First-principles data

orthorhombic MnPt₂Ni₉ (space group Cmmm, no. 65) by PET-OMat-S (machine-learned potential) => formation energy from the elements -0.08 eV per atom